| formula | symmetry | system | method | electron work function [eV] |
|---|---|---|---|---|
| orthorhombic La-Co-Al compound LaCoAl | Pbcm, orthorhombic | (100)-oriented surface, 16.7 Å film | r2SCAN+rVV10 | 2.34 |